Calculated properties

We ran DD-RSH-CAM on the N interstitial (Nᵢ) in fluorite CaF₂ (remark: the guest may have taken a host atom's site) and found that its distance between N and its nearest neighbor Ca in the -3 charge state is 2.12 angstrom.